Computed values

Task: estimate the GGA-PBEsol result for GaAl4AsSb4 in #44.
Answer: harmonic average of the effective mass of holes over crystal directions 0.150 m0, VRH shear modulus G 30.77 GPa, E_VRH 77.96 GPa, Voigt-Reuss-Hill Poisson ratio ν_VRH 0.267 and Vickers hardness (empirical model) 4.646 GPa

Task: estimate the rev-vdW-DF2 result for a two-dimensional crystal of SrPbZn2O2S2 in #156 (1L nanosheet).
Answer: harmonic average of the effective mass of holes over crystal directions 0.371 m0

Q: What does rSCAN give for CsRbMn2Br6 in #187 (remark: not the ground state; doubtful)?
A: The harmonic average of the effective mass of holes over crystal directions is 1.173 m0.

Q: What does HSE give for Li4Ba2AsP3 in Amm2?
A: The harmonic average of the effective mass of holes over crystal directions is 0.438 m0 and the mixing enthalpy with respect to I4/mmm Li2BaAs2 and I4/mmm Li2BaP2 is 5.193 meV per atom.